First-principles data

HSE06 run on Hf2Zr2CN3 (P4mm) finished: V/N = 12.0 Å3/atom
HSE06 run on CoSi (No. 62), biaxially strained by -2.4% in the (001) plane finished: V/N = 10.8 Å3/atom
PET-MAD-S 1.6+D3(BJ) (machine-learned potential) run on Al3GaN4 (No. 38) finished: V/N = 10.6 Å3/atom
AM05 run on InSb2Sn (No. 65) finished: V/N = 28.0 Å3/atom
SCAN run on GeHf4Ni (No. 97) finished: V/N = 18.0 Å3/atom
SOGGA11 run on Cd2Be2S3Se (R3m), -1.5% uniaxial strain along [1-100] finished: V/N = 20.7 Å3/atom
PBEsol run on InGaTeS5 (P1) finished: V/N = 26.2 Å3/atom
r2SCAN+D3(BJ) run on BiF12MgSb (No. 1) finished: V/N = 13.2 Å3/atom
r2SCAN run on AuBaSi3 (No. 107) finished: V/N = 20.6 Å3/atom
PET-OMAD-S (machine-learned potential) run on InSi2Ti3 (No. 123) finished: V/N = 15.5 Å3/atom
optB86b-vdW run on HfZrS3Te (P3m1), +0.75% biaxial strain in the (0001) plane finished: V/N = 24.3 Å3/atom
PET-OMat-S (machine-learned potential) run on GaIn2P3Y6 (No. 12) finished: V/N = 25.7 Å3/atom